Calculated properties

DD-PBE0 on HSE06 geometries run on 3C-SiC in F-43m, F_C, 3C polytype, charge +2, spin 1/2, about C3v symmetry, nucleus: C with 4 Si at 1.87 to 1.89 Å, 3.57 Å from the atom with the most spin, mean of 3 alike (remark: probably depends on the cell's size) finished: ¹³C isotropic hyperfine parameter a_iso = 11.9 MHz, ¹³C anisotropic hyperfine parameter b (A∥ = a + 2b) = 0.07 MHz, spin density integrated over the atom's Voronoi cell = 0.002 electrons
r2SCAN on HSE06 geometries run on C in Fd-3m, interstitial C next to interstitial C, charge +1, spin 1/2, about C2h symmetry, nucleus: C with 4 C at 1.51 to 1.55 Å, 2.13 Å from the atom with the most spin, mean of 4 alike (remark: in a test radical the isotropic part was over 25% off the all-electron value) finished: ¹³C isotropic hyperfine parameter a_iso = 34.4 MHz, ¹³C anisotropic hyperfine parameter b (A∥ = a + 2b) = 3.96 MHz